First-principles data

crystal, symmetry, case, theory, remark, result
HfSiO4, "I41/amd, no. 141", "V(Si), charge -3, spin 1/2, about Cs symmetry, nucleus: Hf with 8 O at 2.05 to 2.26 Å, 2.05 Å from the atom with the most spin", DD-PBE0 on HSE06 geometries, this charge is never the stable one, atomic spin population (Voronoi partitioning) -0.004 electrons
the gas-phase ion-pair formation e⁻ + NiClBr → NiBr⁺ + Cl⁻ + e⁻, -, -, PBE0-D3(BJ)//ωB97X-D3(BJ), not checked against measurements; a ground state's spin is unsure, thermochemical onset at 0 K 9.12 eV
the gas-phase dissociative electron attachment e⁻ + Si(GeH3)Cl3 → SiCl3⁻ + GeH3, -, -, B2GP-PLYP-D3(BJ)//ωB97X-D3(BJ), not checked against measurements, thermochemical onset at 0 K 0.34 eV
monoclinic ZrO2, "P21/c, no. 14", "Ge(Zr), net spin moment: 0 μB for charge 0, 1 μB for charge -1", DFT-r2SCAN, one charge is never the lowest (negative U); from an extrapolated curve; such values missed their lab check, "E(q = -1, R_eq of q = 0) − E(q = -1, R_eq of q = -1) 1.41 eV; Huang–Rhys factor in charge state -1, starting from the geometry of charge state 0 46"
the gas-phase ion-pair formation e⁻ + MoH2Cl2 → MoH2Cl⁺ (rearranged) + Cl⁻ + e⁻, -, -, B2GP-PLYP-D3(BJ)//ωB97X-D3(BJ), not checked against measurements, thermochemical onset at 0 K 8.51 eV
a-SiO2 functionalized with OH at 4.1 groups/nm², -, "C atom (in a molecule with no bond to the surface; bonded to 4 C) of intact adsorbed dicobalt hexacarbonyl tert-butylacetylene, adsorbate coverage of 0.69 per nm²", HSE06 ΔSCF on r²SCAN+rVV10 geometries, "not checked against measurements; one small patch, and a learned potential made the glass; the surface is metastable, as it has a lower form", core-level C 1s binding-energy shift (relative to C bonded to 4 C in gaseous CCTBA) -0.85 eV
one Ti atom on suspended single-layer 1H-MoTe2 containing one Mo vacancy, -, -, HSE06+rVV10 on r²SCAN+rVV10 geometries, not checked against measurements; the top is a crossing of two electronic states; a trap on the path costs more to leave; leaving the opening costs more, penetration barrier through the sheet from the landing site 0.07 eV
polar orthorhombic (Pca21) ZrO2 with Ba on 3.12% of the cation sites and compensating vacancies on 1.56% of the O sites, -, "biaxially strained (+3%) (001) film, single Zr31BaO63 SQS, coherent polarization reversal by exchange of the polar and nonpolar spacer layers", r²SCAN+rVV10, -, volume per cation site (TS) 35.85 Å^3; theoretical E_g (at the transition state) 4.0 eV
"diamond (100) surface, initially bare with (2×1) symmetric dimers, with 15.8 × 10¹⁴ O atoms/cm² adsorbed", -, "reaction O(g) → O(surface), 1.01 nm² surface cell", RPBE//r²SCAN+rVV10, "r2SCAN+rVV10 missed its lab check on metals; a rebuilt layer, which a real surface needn't reach; r2SCAN+rVV10's magnetism here may be an artefact", mean differential reaction energy over the range from zero to this coverage -5.42 eV
Ta, "Im-3m, no. 229", "shear displacement of 1/2[1-11] across the (110) slip plane, ε_∥ = +2% (biaxial, in-plane, tension positive)", RPBE on r²SCAN geometries, not checked against measurements, "unstable stacking energy, atoms relaxed only perpendicular to the fault plane 710 mJ/m²"
hydrogen at a Σ7 (321)[-111] symmetrical tilt grain boundary in face-centered cubic rhodium, -, GB solute coverage = 1.23 atoms nm⁻², DFT-r2SCAN, this method missed its lab check, "most negative segregation energy among the sites, from the most stable site in bulk Rh (negative = attractive) -0.27 eV"
gaseous Ru(O2CH), -, name: (formato)ruthenium, PBE0-D3(BJ)//ωB97X-D3(BJ), not checked against measurements, vertical IE 8.16 eV; adiabatic ionization energy (AIE) 7.78 eV; adiabatic electron affinity (EA_a) 1.08 eV